At the WC level, Cu6Pd2BiSb (space group P-6m2, no. 187) (using the Cu6In2BiSb cell parameters) (remark: doubtful: the k-mesh, or the interpolation on it, may be too coarse) shows a mean density of states in a window of roughly ±0.2 eV centred on E_F of 0.381 states/eV per atom.
At the optPBE-vdW level, vanadium(IV) telluride (space group R3m, no. 160) shows a mean density of states in a window of roughly ±0.2 eV centred on E_F of 0.286 states/eV per atom, a Fermi velocity averaged over the Fermi surface of 1.718 10⁵ m/s, a spin polarization near the Fermi level of -35.51 % and a largest local spin magnetic moment μ_spin of 1.025 μB.